Computed values

We ran HSE06 on the (100) surface of Pb3CdS4 (space group Imm2) (10.1 Å film) and found that its computed direct gap Eg,dir is 1.567 eV.
Experiment gives undoped CdO (phase not stated) an optical gap of 2.1 eV (table mostly from optical gaps). When a substitutional bismuth impurity at the cadmium site (site 2 of 3) in CdO (space group R3m, #160) (1 in every 21 substituted) is calculated with LDA, the computed widest DOS gap near the Fermi level EF is 0.472 eV and the computed HOMO-LUMO energy gap ΔEHL is 0.000 eV.
We ran PBEsol on a (010)-oriented slab of Sr2Zn3O5 (around 8 Å in thickness, indices relative to the ordered structure's axes, outermost Zn exchanged for Cd) and found that its E_vac − E_VBM is 4.3 eV.
When the (11-20) face of Ba6NiCu (space group P-31c, #163) (7.6 Å slab) is calculated with r2SCAN+rVV10, the surface formation energy is 0.5 J/m².
When a 2D slab of Sn2PtSe6 (space group P-31m, #162) (1L) is calculated with rVV10, the E_vac − E_VBM is 6.1 eV.
When a substitutional germanium impurity at the aluminum site in Cu2ZnAlSe4 (space group I-42m, #121) (1 in every 4 substituted) is calculated with LDA (remark: doubtful: it includes the strain energy of another functional's geometry), the substitutional energy is 1.3 eV.
When RuNi4Al5 (space group P4/mmm, #123) is calculated with MACE-MPA-0 (machine-learned potential), the volume per atom is 12 Å³/atom.
We ran HSE12 on Zn2BiSbO6 (space group R-3, #148) and found that its computed widest DOS gap near the Fermi level EF is 3.953 eV and its computed HOMO-LUMO energy gap ΔEHL is 3.953 eV.
We ran vdW-DF on TiNb3Al12 (space group Im-3m, #229) (remark: doubtful: it includes the strain energy of another functional's geometry) and found that its E_f is -0.3 eV/atom.
We ran N12 on Hf2Zr4S3 (space group P-1, #2) and found that its E_f is -1.1 eV/atom.
When BaMn2PAs (space group I4mm, #107) is calculated with LDA (remark: doubtful: the cells may be in different spin or electronic states, so their differences needn't come from the stated change), the DOS near EF (about ±0.4 eV) is 0.771 states/eV per atom.
When the (100) face of Ag4Al5 (space group P-1, #2) (16.1 Å slab) is calculated with HSE06 (remark: doubtful: it includes the strain energy of another functional's geometry), the surface formation energy is 1.0 J/m².
We ran HSE06 on a sheet of MnSbTe (space group P3m1) (3 layers) and found that its net magnetic moment μ is 1.0 μB/atom.
We ran PBEsol on Sc substituting for In in rock-salt InSe (space group Fm-3m) (6.25% Sc) (remark: doubtful: the k-mesh, or the interpolation on it, may be too coarse) and found that its DOS near EF (about ±0.4 eV) is 0.420 states/eV per atom.
When the neutral bismuth vacancy in La6AlBi (space group P4/mmm, #123) (supercell of 32 atoms) is calculated with r²SCAN, the average outward displacement of the defect's nearest neighbors is 0.054 Å and the max. displacement of host atoms is 0.091 Å.
When PbTi2O5 (space group Pmmn, #59) is calculated with HSE06, the E_f is -2.7 eV/atom.